{"compound": "hexagonal Al₃Sc₅N₈", "space_group": "P6̄m2, hexagonal", "method": "HSE06", "computed widest gap near the Fermi level [eV]": 2.477, "computed gap between filled and empty levels [eV]": 2.477}
{"compound": "triclinic Zn₄Be₂S₃Se₃", "space_group": "P1, triclinic", "system": "substitutional P on the S site (site 1 of 3), 1 of 9 replaced", "method": "rSCAN", "remark": "doubtful: the moment doesn't fit the electron count, so bands are partly filled on this k-mesh", "computed widest gap near the Fermi level [eV]": 2.703, "computed gap between filled and empty levels [eV]": 0.000}
{"compound": "orthorhombic SnSi₂C₃", "space_group": "Imm2, orthorhombic", "system": "neutral C vacancy (4-fold site), 30 atoms/cell", "method": "HSEsol", "computed widest gap near the Fermi level [eV]": 1.074, "computed gap between filled and empty levels [eV]": 0.910}
{"compound": "monoclinic Al₃GaN₂P₂", "space_group": "Pm, monoclinic", "method": "PBE", "computed widest gap near the Fermi level [eV]": 0.646, "computed gap between filled and empty levels [eV]": 0.646}
{"compound": "Ta2O5", "space_group": "Cmmm", "method": "LDA", "computed widest gap near the Fermi level [eV]": 2.095, "computed gap between filled and empty levels [eV]": 2.095, "experimental value": "Ta2O5 (phase not stated): band gap = 3.9 eV"}
{"compound": "orthorhombic NbKO₃", "space_group": "Amm2, orthorhombic", "system": "neutral Nb vacancy, 30 atoms/cell", "method": "r2SCAN", "computed widest gap near the Fermi level [eV]": 1.665, "computed gap between filled and empty levels [eV]": 1.490}
{"compound": "cubic Li₈SeS₃", "space_group": "Pm3̄m, cubic", "system": "neutral S vacancy, 48 atoms/cell", "method": "PBE", "computed widest gap near the Fermi level [eV]": 1.803, "computed gap between filled and empty levels [eV]": 1.180}
{"compound": "monoclinic Sn₃GeSi₂N₈", "space_group": "Pm, monoclinic", "system": "substitutional C on the N site (site 2 of 8), with 6.25% carbon", "method": "LAK", "remark": "doubtful", "computed widest gap near the Fermi level [eV]": 1.380}
{"compound": "Zn7S2Se2Te3", "space_group": "P1", "system": "neutral Se vacancy (site 2 of 2), 28-atom cell", "method": "HSE06", "computed widest gap near the Fermi level [eV]": 2.096, "computed gap between filled and empty levels [eV]": 2.096}
{"compound": "HfZrO4", "space_group": "P-4m2", "system": "neutral O vacancy (next to 2 Zr), 24-atom cell", "method": "HSE06@PBE", "computed widest gap near the Fermi level [eV]": 3.656, "computed gap between filled and empty levels [eV]": 2.072}
{"compound": "rhombohedral Al₂InSc₂N₅", "space_group": "R3m, rhombohedral", "system": "neutral Al on the In site, 40 atoms/cell", "method": "AM05", "computed widest gap near the Fermi level [eV]": 0.770, "computed gap between filled and empty levels [eV]": 0.770}
{"compound": "monoclinic SnGeSi₆O₁₆", "space_group": "C2, monoclinic", "method": "PBE0@PBE", "computed widest gap near the Fermi level [eV]": 6.769, "computed gap between filled and empty levels [eV]": 6.769}
{"compound": "orthorhombic SnSiO₄", "space_group": "Cmmm, orthorhombic", "system": "substitutional N on the O site (3-fold site), 1 of 16 replaced", "method": "r2SCAN", "remark": "doubtful", "computed widest gap near the Fermi level [eV]": 1.368}
{"compound": "Sn2GeSi3N8", "space_group": "Pm", "system": "C substituting for N (site 6 of 8), 6.25% C", "method": "PBE0@PBE", "remark": "doubtful", "computed widest gap near the Fermi level [eV]": 2.812}
{"compound": "tetragonal SrC₂", "system": "neutral C vacancy, 48 atoms/cell", "method": "HSEsol", "remark": "doubtful", "computed widest gap near the Fermi level [eV]": 1.736}
{"compound": "monoclinic AlInSc₂N₄", "space_group": "C2/m, monoclinic", "system": "substitutional Pb on the Sc site, 1 of 8 replaced", "method": "PBE", "computed widest gap near the Fermi level [eV]": 0.721, "computed gap between filled and empty levels [eV]": 0.000}
{"compound": "trigonal ZrHf₂S₃Se₃", "space_group": "P3m1, trigonal", "system": "neutral Hf on the Zr site, 36 atoms/cell", "method": "PBE0@PBE", "computed widest gap near the Fermi level [eV]": 2.151, "computed gap between filled and empty levels [eV]": 2.151}
{"compound": "α-CaH₂", "system": "neutral interstitial F, 24 atoms/cell", "method": "PBE", "computed widest gap near the Fermi level [eV]": 1.954, "computed gap between filled and empty levels [eV]": 0.147}
{"compound": "Li2TaNbO6", "space_group": "R3", "system": "Hg substituting for Li (site 2 of 2), 1 in 8", "method": "PBEsol", "computed widest gap near the Fermi level [eV]": 2.870, "computed gap between filled and empty levels [eV]": 0.000}
{"compound": "orthorhombic W₂Se₃Te", "space_group": "Pmn2₁, orthorhombic", "method": "MS2", "computed widest gap near the Fermi level [eV]": 0.896, "computed gap between filled and empty levels [eV]": 0.896}
{"compound": "monoclinic Si₈O₁₅N", "space_group": "C2, monoclinic", "method": "HSE06@PBE", "computed widest gap near the Fermi level [eV]": 3.519, "computed gap between filled and empty levels [eV]": 2.815, "largest spin moment on one atom [μB]": 0.286}
{"compound": "rhombohedral Al₂O₃", "space_group": "R3̄, rhombohedral", "method": "LDA", "computed widest gap near the Fermi level [eV]": 6.095, "computed gap between filled and empty levels [eV]": 6.095, "experimental value": "Al2O3 (phase not stated): band gap = 9.0 eV"}
{"compound": "trigonal Mg₄AsCl₅", "space_group": "P31m, trigonal", "method": "PBE0@PBE", "computed widest gap near the Fermi level [eV]": 4.300, "computed gap between filled and empty levels [eV]": 4.300}
{"compound": "hexagonal GaBNP", "space_group": "P6̄m2, hexagonal", "method": "HSE06@PBE", "computed widest gap near the Fermi level [eV]": 0.631, "computed gap between filled and empty levels [eV]": 0.631}